## a single In adatom on monolayer 1T-PtSe2
r2SCAN+rVV10 results
remark: may depend on the cell and k-mesh
adatom–Se bond length (shortest) at the lowest-barrier diffusion transition state: 2.95 Å
height h at the TS of the most favorable hop, above the top atom of the clean surface: 2.30 Å
net atomic charge from Bader analysis at the saddle of the easiest hop: 0.61 e
abs(m_s) of the adatom from Hirshfeld partitioning, saddle point of the lowest-barrier hop: 0.03 μ_B

## a single Ga adatom on monolayer MoSe2
r2SCAN+rVV10 results
remark: may depend on the cell and k-mesh
minimum adatom–Se distance in the ground-state adsorption geometry: 2.72 Å
height above the topmost atom of the clean surface at the most stable adsorption site: 1.93 Å
Bader partial charge at the energetically preferred site: 0.58 e
absolute Hirshfeld spin moment of the adatom at its most stable site: 0.04 μ_B